{"compound": "SiO2 (amorphous, densified)", "system": "one Ar atom, lowest-energy interstitial site of one cell, centre 2.76 Å from the nearest pristine host atom, shortest contact with the host Ar···O 2.88 Å", "method": "PBE0-D3(BJ) on r2SCAN+rVV10 geometries", "remark": "not checked against measurements; the glass is a bond-switching model", "E(host + dissolved gas) − E(host) − E(free gas) [eV]": 0.13}
{"compound": "sodium interstitial in amorphous ZrO2", "system": "in charge state +1, EF = (E_VBM + E_CBM)/2, averaged over the most favourable site per cell", "method": "DD-PBE0 on r2SCAN geometries", "remark": "not checked against measurements; a learned potential made the glass", "solution energy with a gas-phase Na atom as reference [eV]": -3.32}
{"compound": "TaN", "space_group": "P-6m2", "system": "interstitial B, most stable site, B taken from B2H6 with release of H2", "method": "r2SCAN+rVV10 on rescaled r2SCAN geometries", "remark": "not checked against measurements", "dissolution energy neglecting zero-point vibrations [eV]": 5.62, "solution energy including r2SCAN zero-point energy [eV]": 5.31}
{"compound": "divanadium nitride", "space_group": "P-31m", "system": "H at a vacancy trap on the V sublattice, H coordination: 5 V + 2 N, incl. E_f of the V vacancy, μ_H from H2(g), μ_V from elemental V", "method": "r2SCAN+rVV10 on rescaled r2SCAN geometries", "remark": "not checked against measurements", "dissolution energy neglecting zero-point vibrations [eV]": 2.55, "solution energy including r2SCAN zero-point energy [eV]": 2.60}
{"compound": "a-SiC:H (42 at.% H, Si40C44H60)", "system": "one NO molecule, lowest-energy interstitial site of one cell, centre 2.11 Å from the nearest pristine host atom, shortest contact with the host N···H 1.88 Å", "method": "r2SCAN on r2SCAN+rVV10 geometries", "remark": "not checked against measurements; the glass is a bond-switching model; the search can miss sites where the gas takes an electron or reacts", "E(host + dissolved gas) − E(host) − E(free gas) [eV]": 0.03}
{"compound": "titanium monosilicide", "space_group": "Pnma", "system": "one C atom captured by the Ti monovacancy, C adjacent to 2 Si and 3 Ti, E_f(vacancy) included, reference states: C(diamond) for the solute, pure Ti for the removed atom", "method": "RPBE on rescaled r2SCAN geometries", "remark": "not checked against measurements", "dissolution energy neglecting zero-point vibrations [eV]": 4.24}
{"compound": "methylated silica glass (SiCOH) with three Si atoms for every two methyl groups (simulation cell Si27C18O45H54)", "system": "one NO molecule, lowest-energy interstitial site of one cell, centre 2.71 Å from the nearest pristine host atom, shortest contact with the host O···H 2.61 Å", "method": "r2SCAN on r2SCAN+rVV10 geometries", "remark": "not checked against measurements; the glass is a bond-switching model; the search can miss sites where the gas takes an electron or reacts", "E(host + dissolved gas) − E(host) − E(free gas) [eV]": -0.09}
{"compound": "MoSi2", "space_group": "I4/mmm", "system": "Zn on Mo's site", "method": "RPBE on r2SCAN geometries", "remark": "not checked against measurements; may not be converged with the cell's size", "Zn impurity formation energy, referenced to bulk Zn and bulk Mo [eV]": 3.77}
{"compound": "organosilicate glass (SiCOH) with CH2 as a quarter of its bridges (modelled as Si32C16O48H32)", "system": "one HCl molecule, at one cell's lowest site, centred 2.56 Å from the nearest atom of the undisturbed glass, closest contact H to O 1.74 Å", "method": "r2SCAN on r2SCAN+rVV10 geometries", "remark": "not checked against measurements; the glass is a bond-switching model", "E(host + dissolved gas) − E(host) − E(free gas) [eV]": -0.24}
{"compound": "nickel monoaluminide", "space_group": "Pm-3m", "system": "one Ar atom captured by the Ni monovacancy, Ar coordinated by 8 Al and 6 Ni, vacancy formation energy included, Ar referenced to Ar gas and removed Ni to elemental Ni", "method": "RPBE on rescaled r2SCAN geometries", "remark": "not checked against measurements", "dissolution energy neglecting zero-point vibrations [eV]": 8.20, "solution energy including r2SCAN zero-point energy [eV]": 8.24}
{"compound": "TiAlN2", "space_group": "I4_1/amd", "system": "point defect Zn_Ti, alloy with ordered site occupancies", "method": "RPBE on r2SCAN geometries", "remark": "not checked against measurements", "Zn impurity formation energy, referenced to bulk Zn and bulk Ti [eV]": 3.30}
{"compound": "titanium disilicide", "space_group": "Fddd", "system": "point defect Co_i", "method": "RPBE on r2SCAN geometries", "remark": "not checked against measurements", "Co defect formation energy (reference: elemental bulk Co) [eV]": 0.66}